Computed values

## N solute at the Σ3 (111)[1-10] STGB in fcc Ir, one solute atom per 0.77 nm²
r2SCAN meta-GGA results
remark: not checked against measurements
ΔE_seg,FS from interstitial bulk Ir, minimum-energy site on either fracture surface, negative if bound: -3.07 eV